DFT results

bare α-quartz SiO2(0001), closed by siloxane bridges, surface O atom (bonded to 2 Si; 2.2 Å below the surface's top heavy atom; one of 14 alike) | HSE06 ΔSCF on r²SCAN+rVV10 geometries (remark: its lab check passed, but had no case like this) | O 1s binding energy (referenced to the vacuum level, calibrated to one measured line): 538.22 eV